## cubic Li-Cu compound LiCu3 (Pm-3m, cubic), +3.6% shear strain between [110] and [001]
rev-vdW-DF2 results
lowest optical phonon frequency at Γ (imaginary shown as negative): 161.7 cm-1